Simulation summary

MgCdHg2Se4 (I-42m) was studied in HSE, where its calculated VBM–CBM gap equals 1.1 eV.